ZrPd2Sb [P63/mmc], neutral Zr vacancy, 32-atom cell, from the pure elements
functional: r²SCAN
formation energy E_f: 2.98 eV

Ag2AsS3 [Cm], Te at the S position (next to 2 Ag and 2 As), 1 in 15
functional: LDA
density of electronic states g(E) within roughly 0.4 eV on either side of the Fermi level: 0.288 states/eV per atom